Within DFT (PBEsol), rhombohedral CoCu₂Al in R3m, #160 is found to have an electronic density of states near the Fermi level (within about 0.2 eV) of 0.692 states/eV per atom, a Fermi-surface average of vF of 3.162 10⁵ m/s, a spin polarization near the Fermi level of -44.36 %, a maximum site-projected spin moment of 0.965 μ_B, an intraband plasma frequency ωp (isotropic average) of 5.105 eV and an intraband plasma frequency ωp (E ∥ ab) of 5.099 eV. tetragonal LaGa₆ in P4/nbm, #125 was studied in DFT (PBE) (remark: doubtful: it includes the strain energy of another functional's geometry), where its E_form equals -0.4 eV atom⁻¹. Within DFT (PBEsol), rhombohedral perovskite LaGaO₃ (biaxial ε∥ = +1.5%, (0001) plane) is found to have an ε⊥ (normal to the (0001) plane) of -0.991 %. trigonal MoSi₂C₃ in P3m1, #156 was studied in r2SCAN meta-GGA, where its electronic density of states near the Fermi level (within about 0.4 eV) equals 0.261 states/eV per atom.